crystal & system & theory & remark & Ar Bader charge [e] & displacement of the most displaced atom of the amorphous host [Å] & strain energy of the glass network [eV] \\
\hline
La2Si2O7 in the amorphous state & one Ar atom, at one cell's lowest site, centred 2.89 Å from the nearest atom of the undisturbed glass, closest contact Ar to O 2.99 Å, at rest & r2SCAN+rVV10 & a learned potential made the glass & -0.02 & 0.16 & 0.05 \\
TiSi2O6 in the amorphous state & one Ar atom, at one cell's lowest site, centred 3.08 Å from the nearest atom of the undisturbed glass, closest contact Ar to O 3.13 Å, at rest & r2SCAN+rVV10 & a learned potential made the glass & 0.00 & 0.06 & 0.00 \\